Simulation summary

* CuCo2Ni (P4/mmm): EAM (force field) bulk modulus B 168 GPa